crystal & case & theory & remark & result \\
\hline
reaction Mo(C6H6)2* → Mo(cyclo[CCHCHCHCHCH])(C6H6)* + H* on Si-terminated tetragonal MoSi2(112) & - & r²SCAN+rVV10//rev-vdW-DF2 & the same calculation in rev-vdW-DF2 missed its lab check; the barrier may be too low, as DFT didn't follow the whole path; no saddle, as the path falls straight to the products & E_a along the proposed path (from the adsorbed reactant) 0.38 eV; maximum energy along the proposed reaction path, relative to the gas-phase reactant -0.75 eV \\
the reaction SiH* → H* + Si* on Mo(110) precovered with 7.1 SiCl per nm² & 1.12 nm² cell & r²SCAN+rVV10//rev-vdW-DF2 & the same calculation in rev-vdW-DF2 missed its lab check on clean surfaces' barriers; the barrier may be far too high, as the top wasn't joined to the reactant; no saddle, as the path falls straight to the products & E_a along the proposed path (from the adsorbed reactant) 1.88 eV; energy at the proposed path's maximum minus that of the non-interacting adsorbed products 1.10 eV \\
reaction Zn(C2H5)(acac)* → Zn(acac)* + C2H5* on Ni(111) & acac: acetylacetonate & rev-vdW-DF2 & this method missed its lab check; no saddle, as the path falls straight to the products & E_a along the proposed path (from the adsorbed reactant) 0.38 eV; maximum energy along the proposed reaction path, relative to the gas-phase reactant -1.58 eV \\
Al(CH3)Cl(a) → AlCl(a) + CH3(a), IrAl(110), Al/Ir termination & - & RPBE//rev-vdW-DF2 & no saddle was found on the path & E_a along the proposed path (from the adsorbed reactant) 0.47 eV \\
splitting of chemisorbed Al(C2H5)Br2 into adsorbed Al(C2H5)Br and a bromine adatom on Al-terminated Al3Ta(110) & - & optB88-vdW//rev-vdW-DF2 & the same calculation in rev-vdW-DF2 missed its lab check; no saddle was found on the path; the top lies below the separated reactants or products & E_a along the proposed path (from the adsorbed reactant) 0.28 eV; maximum energy along the proposed reaction path, relative to the gas-phase reactant -1.86 eV \\
reaction AlH2(Me-amd)* → AlH(Me-amd)* + H* on Rh(111) & Me-amd: N,N'-dimethylacetamidinate & RPBE//rev-vdW-DF2 & a bond is so stretched that an adsorbate may be little more than its pieces; the path may not begin at the reactant's pose; no saddle was found on the path & E_a along the proposed path (from the adsorbed reactant) 0.00 eV \\
reaction Ti(Cp)* → Ti* + (Cp)* on Si-terminated C49-TiSi2(021) (axes a < c < b) & - & RPBE//rev-vdW-DF2 & no saddle, and the path may rise further; the top lies below the separated reactants or products & E_a along the proposed path (from the adsorbed reactant) 2.15 eV \\
splitting of adsorbed Al(N(CH3)2)F2 into surface-bound Al(N(CH3)2)F and one fluorine adatom on the Al/Co-terminated (110) face of CoAl & - & optB88-vdW//rev-vdW-DF2 & the same calculation in rev-vdW-DF2 missed its lab check; no saddle was found on the path & E_a along the proposed path (from the adsorbed reactant) 0.74 eV; maximum energy along the proposed reaction path, relative to the gas-phase reactant -1.57 eV \\
the reaction Rh(C2H4)(Cp)* → Rh(Cp)* + C2H4* on Al/Rh-terminated RhAl(110) & - & optB88-vdW//rev-vdW-DF2 & the same calculation in rev-vdW-DF2 missed its lab check; no saddle, as the path falls straight to the products & E_a along the proposed path (from the adsorbed reactant) 0.56 eV \\
reaction Ir(Cp)* → Ir* + (Cp)* on Ir(211) & - & r²SCAN+rVV10//rev-vdW-DF2 & the same calculation in rev-vdW-DF2 missed its lab check; no saddle, and the path may rise further & E_a along the proposed path (from the adsorbed reactant) 0.65 eV \\
reaction Ta(N(CH3)2)4N* → Ta(N(CH3)2)3N* + N(CH3)2* on N-terminated ε-TaN(10-11) & - & RPBE//rev-vdW-DF2 & no saddle, as the path falls straight to the products; the top lies below the separated reactants or products & E_a along the proposed path (from the adsorbed reactant) -0.25 eV \\
SiH2CH2CHCH2(a) → CH2CHCH2(a) + SiH2(a) at the Si-terminated NiSi2(111) surface & - & rev-vdW-DF2 & this method missed its lab check; no saddle, as the path falls straight to the products & E_a along the proposed path (from the adsorbed reactant) 0.96 eV \\
AlClI3* → AlI3* + Cl* on the Al-terminated θ-CuAl2(001) surface & - & optB88-vdW//rev-vdW-DF2 & the same calculation in rev-vdW-DF2 missed its lab check; an adsorbate has partly split; no saddle was found on the path; the top lies below the separated reactants or products & E_a along the proposed path (from the adsorbed reactant) -0.07 eV \\
dissociation of adsorbed C2 into 2 C adatoms on Pt(111) & - & RPBE//rev-vdW-DF2 & no saddle, as the path falls straight to the products & E_a along the proposed path (from the adsorbed reactant) 0.23 eV \\
formation of MoO2(NH2)Br* and HBr* from MoO2(HBr)(NH2)Br* on the Mo/N-terminated (001) facet of β-phase Mo2N & - & r²SCAN+rVV10//rev-vdW-DF2 & the same calculation in rev-vdW-DF2 missed its lab check; the barrier may be far too high, as the path may not begin at the reactant's lowest pose; no saddle, as the path falls straight to the products & E_a along the proposed path (from the adsorbed reactant) 2.97 eV \\
reaction Ti(HN(CH3)2)Cp(NH)* → TiCp(NH)* + HN(CH3)2* on N/Ti-terminated TiN(100) & - & RPBE//rev-vdW-DF2 & no saddle, as the path falls straight to the products & E_a along the proposed path (from the adsorbed reactant) 0.12 eV \\
Co(CO)2(a) → Co(CO)(a) + CO(a), CoSi(100), Co/Si termination & - & RPBE//rev-vdW-DF2 & no saddle was found on the path & E_a along the proposed path (from the adsorbed reactant) 0.32 eV \\
decomposition of chemisorbed or physisorbed SiF2 to surface-bound SiF and F on Ni/Si-terminated NiSi(111) & - & optB88-vdW//rev-vdW-DF2 & the same calculation in rev-vdW-DF2 missed its lab check; the surface itself rearranges; no saddle, as the path falls straight to the products & E_a along the proposed path (from the adsorbed reactant) 0.48 eV; maximum energy along the proposed reaction path, relative to the gas-phase reactant -1.60 eV \\
the reaction AlH3(N(CH3)3)* → AlH3* + N(CH3)3* on Ru(0001) precovered with 13.8 Al per nm² & 1.02 nm² cell & rev-vdW-DF2 & this method missed its lab check on clean surfaces' barriers; an adsorbed state may be short-lived; the surface itself rearranges; no saddle, as the path falls straight to the products; the top lies below the separated reactants or products & E_a along the proposed path (from the adsorbed reactant) -0.04 eV \\
decomposition of chemisorbed or physisorbed AlClI3 to surface-bound AlI3 and Cl on Al/Ni-terminated NiAl(110) & - & r²SCAN+rVV10//rev-vdW-DF2 & the same calculation in rev-vdW-DF2 missed its lab check; an adsorbate has partly split; no saddle was found on the path & E_a along the proposed path (from the adsorbed reactant) 0.69 eV \\
the reaction Rh(PF3)4* → Rh(PF3)3* + PF3* on Si-terminated MnP-type RhSi(011) (axes b < a < c) & - & r²SCAN+rVV10//rev-vdW-DF2 & the same calculation in rev-vdW-DF2 missed its lab check; no saddle, as the path falls straight to the products & E_a along the proposed path (from the adsorbed reactant) 0.05 eV \\
CHCCHCCH(a) → CHCCH(a) + CHC(a) at the Al-terminated RuAl(100) surface & - & rev-vdW-DF2 & this method missed its lab check; no saddle was found on the path & E_a along the proposed path (from the adsorbed reactant) 1.70 eV \\
reaction Al(CH3CH(CH2)CH3)2(CH3)* → Al(CH3CH(CH2)CH3)2* + CH3* on Al-terminated Al3Ti(110) & - & RPBE//rev-vdW-DF2 & no saddle, as the path falls straight to the products; further bonds break past the saddle; the reactant is unbound in this method, so this means little & E_a along the proposed path (from the adsorbed reactant) 0.02 eV \\
splitting of chemisorbed MoOCl into adsorbed MoO and a chlorine adatom on Si-terminated Mo5Si3(110) & - & optB88-vdW//rev-vdW-DF2 & the same calculation in rev-vdW-DF2 missed its lab check; no saddle, and the path may rise further & E_a along the proposed path (from the adsorbed reactant) 0.17 eV \\